Calculated properties

According to PET-OMat-S (machine-learned potential), AcKSeTe (No. 160) has a c44 of 14.22 GPa, a Poisson's ratio (Voigt–Reuss–Hill average) of 0.250, a longitudinal sound velocity vl (polycrystalline) of 2.992 km/s, a speed of sound (shear waves, polycrystal) of 1.727 km/s and a Debye temperature from elastic constants of 168.9 K.
According to r2SCAN, Ti2Ge3C5 (No. 156) (remark: without LO-TO splitting) has a highest Γ-point phonon frequency of 759 1/cm.
According to PET-OMAD-S (machine-learned potential), TiCuGaAl (Pmmm) has a formation enthalpy of -0.41 eV per atom.
According to r2SCAN, Zn6S4SeTe (No. 156) has a formation enthalpy of -0.85 eV per atom.